First-principles data

| compound | case | theory | remark | enthalpy relative to AbA BcB stacking [meV per unit cell] | interlayer distance between facing atomic planes [Å] |
|---|---|---|---|---|---|
| a bilayer of WSSe (S-W-Se from the bottom) on WSSe (Se-W-S from the bottom) in AbA AbA stacking | under a vertical pressure of 1 GPa, sites lettered from the bottom, anions in capitals | rev-vdW-DF2 | not checked against measurements; sensitive to the choice of valence shells | 109.48 | 3.494 |